At the r2SCAN+D3 level, USi3 (space group Pm-3m) shows a spin moment per U atom of 1.00 μ_B.